DFT results

ruthenium monoaluminide (No. 221), randomly distributed substitutional Mg on Ru sites, 24% of Ru sites, equivalent to 11.8 per 100 total lattice sites
functional: DFT (PBEsol)
density of states at the Fermi level: 0.34 states/(eV atom)

amorphous InGaZnO4 with a low mass density of 4.75 g cm⁻³, O atom (bonded to 2 In and 1 Ga; to 3 In and 1 Ga without the defect; 2.39 Å from the defect) at interstitial H (charge -1; as a hydroxyl; nearest metals In at 2.5 Å, Zn at 2.7 Å, Zn at 2.7 Å, In at 3.6 Å and Ga at 3.6 Å)
functional: r2SCAN meta-GGA
remark: not checked against measurements; a learned potential made the glass; metals trap two of the electrons, and in HSE06 such forms are almost never as stable as charge +1; without the cell's charged background, about 0.2 eV higher per unit of positive charge; with the core hole its sign may differ
O 1s binding energy shift in the initial-state approximation, relative to the O mean in the pristine film: -0.76 eV
initial-state ΔBE(O 1s) vs. the same atom without the defect: -0.42 eV